Calculated properties

amorphous SiO$_2$ with 4.1×10¹⁴ OH/cm², reaction O-[C3H9Si]* + RuCp2 → O-Ru(C5H5)* + [C3H9Si]C5H5 (RuCp2 = bis(cyclopentadienyl)ruthenium) at a full inhibitor layer of (dimethylamino)trimethylsilane (bound by SiMe3(NMe2) + H* → SiC3H9* + C2H7N; 2.8 per nm²), less one molecule per cell,, 1.45 nm² slab cell, gas phase at 10 Pa | transition-state theory on ωB97M-V//r²SCAN+rVV10 (remark: not checked against measurements; a higher saddle may lie on the way; an unconfirmed saddle; one patch of a glass that a learned potential made; the slab has a lower form; with estimated vibrations) | log10 of the net rate per site in s⁻¹, ignoring competing reactions (150 °C) -41.5 | log10 of the net rate per site in s⁻¹, ignoring competing reactions (250 °C) -33.8 | log10 of the net rate per site in s⁻¹, ignoring competing reactions (350 °C) -28.5